Simulation summary

* gas-phase reaction Bi(NH2)3 → Bi(NH2)2 + NH2: PBE0-D3(BJ) r(Bi-N), leaving ligand, reactant geometry 2.132 Å, Wiberg-Mayer bond order to the leaving group (total) 0.87, relaxed bond force constant k_relaxed for the bond that dissociates 219 N/m, sum of Bader atomic charges over the leaving ligand in the reactant -0.48 e, De to unrelaxed fragments 267 kJ mol⁻¹
* the gas-phase reaction Bi(NEt2)3 → Bi(NEt2)2 + NEt2: PBE0-D3(BJ) r(Bi-N), leaving ligand, reactant geometry 2.153 Å, Wiberg-Mayer bond order to the leaving group (total) 0.81, relaxed bond force constant k_relaxed for the bond that dissociates 195 N/m, sum of Bader atomic charges over the leaving ligand in the reactant -0.49 e, De to unrelaxed fragments 209 kJ mol⁻¹